Crystal  Symmetry  Functional  Result
Sn3In  I4/mmm, no. 139  r2SCAN  plasma frequency 9.86 eV; rms band velocity at the Fermi level 14.5 ×10⁵ m/s; ρ0 × λ 7.58 ×10⁻¹⁶ Ω m²; minimum plasma frequency 9.85 eV; largest principal value of ωp 9.87 eV; resistivity × MFP along the best axis 7.55 ×10⁻¹⁶ Ω m²
MnPaPu2O8  P-1  r2SCAN  heat of formation -3.29 eV per atom